DFT results

compound, symmetry, case, theory, result
tetragonal PtNiCu₂, I4/mmm, "substitutional Pd on the Ni site (PdNi), 1 out of 8", DFT-r2SCAN, density of states within about 0.4 eV of the Fermi level 1.029 states/eV per atom; spin polarisation near the Fermi level -32.59 %; largest spin moment on one atom 0.600 μB
orthorhombic NbMo₅PtAg, Pmm2, "neutral Mo vacancy (VMo) (site 3 of 3), supercell size: 32 atoms", DFT-r2SCAN, density of states within about 0.4 eV of the Fermi level 0.919 states/eV per atom
CsCl-type LaAg, Pm-3m, "In substituting for Ag, 1 in 16", DFT-r2SCAN, density of states within about 0.4 eV of the Fermi level 0.983 states/eV per atom
monoclinic MnRu₇Si₄, Cm, dopant pair: middle, DFT-r2SCAN, density of states within about 0.4 eV of the Fermi level 0.667 states/eV per atom; spin polarisation near the Fermi level 1.72 %; net spin moment of the cell 5.824 μB; largest spin moment on one atom 3.271 μB
Ga6N3P2As, Pm, "neutral N vacancy (site 1 of 3), 24-atom cell", HSE12s, density of states within about 0.4 eV of the Fermi level 0.087 states/eV per atom
trigonal Nb₁₀Si₆C, P-31m, "neutral C interstitial (Cᵢ), supercell size: 34 atoms", DFT-PBEsol, density of states within about 0.4 eV of the Fermi level 0.484 states/eV per atom
orthorhombic ScNiZn₄, Pmma, "substitutional W on the Sc site (WSc), 1 out of 4", DFT (LDA), density of states within about 0.4 eV of the Fermi level 0.453 states/eV per atom
CoTeS2, R-3m, "P substituting for S, 12.5% P", DFT-PBEsol, density of states within about 0.4 eV of the Fermi level 0.492 states/eV per atom